{"formula": "tetragonal Ru₂AlP", "sg": "#123", "xc": "PBEsol", "formation energy [eV/atom]": -0.62}